Calculated properties

Mn2FeNbO6 (#146), element: Li
functional: r2SCAN+U
largest strain on filling it with Li: 4.5 %
mean voltage of filling it with Li: 1.66 V
capacity on filling it with Li: 74 mAh/g

RhVO4 (Cmcm), element: Li
functional: r2SCAN+U
largest strain on filling it with Li: 2.3 %
mean voltage of filling it with Li: 2.34 V
capacity on filling it with Li: 119 mAh/g